formula; space group; theory; remark; energy of formation [eV per atom]
orthorhombic AlIn2N2P; Imm2; mBEEF; doubtful: it includes the strain energy of another functional's geometry; 0.05